First-principles data

GGA-PBEsol predicts that Co3Ag3Cu3InPd2 (P3m1, #156) has an enthalpy of formation of 0.19 eV per atom. GGA-PBEsol gives the (111) surface of MoIr3 (Pm-3m) (8.9 Å film) a mean distance to the closest neighbouring atom of 2.614 angstrom, an extent of the slab's atomic coordinates along the surface normal of 6.564 angstrom and a shortest interatomic distance of 2.559 angstrom.